Simulation summary

WC gives a (001)-oriented alpha-GaBr$_2$ surface [Pnna, orthorhombic] (5.0 Å film) (remark: doubtful: it includes the strain energy of another functional's geometry) a surface energy of 0.06 J/m^2.

PBEsol gives a (11$\bar{2}$0)-oriented Ir$_2$Co$_5$ surface [R$\bar{3}$m, rhombohedral] (5.2 Å film) a surface energy of 2.88 J/m^2.

MACE-MPA-0 (machine-learned potential) predicts that a (101)-oriented Zr$_5$RuCo$_4$ surface [P4/mmm, tetragonal] (9.3 Å film) has a surface energy of 2.01 J/m^2.

OFR2 gives a (0001)-oriented V$_3$N$_2$ surface [R$\bar{3}$c, rhombohedral] (9.4 Å film) (remark: doubtful: it includes the strain energy of another functional's geometry) a surface energy of 2.88 J/m^2.

HSE12s gives a (101)-oriented PtAu surface [P4/nmm, tetragonal] (10.6 Å film) (remark: doubtful: it includes the strain energy of another functional's geometry) a surface energy of 1.27 J/m^2.

PET-MAD-S 1.6 (machine-learned potential) gives a (11$\bar{2}$0)-oriented Pt$_2$AgCu$_4$ surface [R3m, rhombohedral] (4.0 Å film) a surface energy of 1.81 J/m^2.

MACE-MPA-0 (machine-learned potential) gives a (110)-oriented Ir$_3$CuAl$_4$ surface [P4/mmm, tetragonal] (6.3 Å film) a surface energy of 1.70 J/m^2.

MACE-MPA-0 (machine-learned potential) predicts that a (001)-oriented Pd$_2$Cu$_2$Sn surface [C2/m, monoclinic] (13.6 Å film) has a surface energy of 1.25 J/m^2.

optB88-vdW gives a (110)-oriented Al$_2$SiTe surface [I$\bar{4}$2d, tetragonal] (18.9 Å film) (remark: doubtful: it includes the strain energy of another functional's geometry) a surface energy of 0.82 J/m^2.

PET-OMat-S (machine-learned potential) gives a (001)-oriented BaPdIn surface [C2/m, monoclinic] (17.1 Å film) a surface energy of 0.30 J/m^2.

LDA predicts that a (100)-oriented Pt$_3$In surface [I4/mmm, tetragonal] (8.1 Å film) has a surface energy of 2.04 J/m^2.

LDA predicts that the (110) surface of SrCaAuN [Cmcm] (10.8 Å film) (remark: doubtful: it includes the strain energy of another functional's geometry) has a surface energy of 1.11 J/m^2.